With HSE, we obtain for Al incorporated on the Pd sublattice (next to 7 Pd and 5 Ti) in intermetallic Ti2Pd3 (space group C2/m) (1-in-18 replacement) a substitution energy E_sub of 0.22 eV.

Calculations on CuNi5Se8 (copper nickel selenide) (space group F-43m) with MACE-MPA-0 (machine-learned potential) yield a Voigt–Reuss–Hill shear modulus of 30.71 GPa, an aggregate Young's modulus Y (VRH) of 82.40 GPa, a C11 of 124.1 GPa, a C12 of 68.06 GPa, a C44 of 32.64 GPa and a polycrystalline Poisson's ratio ν (Hill average) of 0.342.

With GGA-PBEsol, we obtain for a neutral vacant Si site (site 3 of 3) in Ti3Nb3Si4 (titanium niobium silicide) (space group Amm2) (pure-element reservoirs, 30-atom supercell) a defect formation energy of 3.64 eV.

Experimentally, NbNi3 (δ) has a formation enthalpy of -130 kJ/mol. With GGA-PBEsol, we obtain for intermetallic NbNi3 (space group R-3m) an E_form of -0.29 eV atom⁻¹.